Computed values

PBEsol predicts that Ta7Mo [Im-3m] has a density of states within about 0.4 eV of the Fermi energy of 1.200 states/eV per atom.

r2SCAN+SOC gives gold substituting for platinum (Au_Pt) in PdPt2Si4 [R-3m, #166] (on 1 of 8 sublattice sites) a density of states within about 0.4 eV of the Fermi energy of 0.286 states/eV per atom.

PBEsol predicts that silicon substituting for gallium (Si_Ga) in GaRh7 [Fm-3m, #225] (on 1 of 4 sublattice sites) has a density of states within about 0.4 eV of the Fermi energy of 1.032 states/eV per atom.

rSCAN gives B substituting for Al in B2 CoAl [Pm-3m] (12.5% B) (remark: doubtful: the k-mesh, or the interpolation on it, may be too coarse) a density of states within about 0.4 eV of the Fermi energy of 0.462 states/eV per atom.

AM05 gives AlCu2IrSc4 [R-3m, #166] a density of states within about 0.4 eV of the Fermi energy of 0.636 states/eV per atom.

r2SCAN gives Pt3Au2 [P-3m1] a density of states within about 0.4 eV of the Fermi energy of 0.881 states/eV per atom.

HISS predicts that In substituting for Ti in Ti4O5 [I4/m] (1 in 16) has a density of states within about 0.4 eV of the Fermi energy of 0.137 states/eV per atom.

LDA gives a neutral zinc vacancy (V_Zn) in Zn2Ag2Ca [I4/mmm, #139] (25-atom host supercell) a density of states within about 0.4 eV of the Fermi energy of 0.454 states/eV per atom.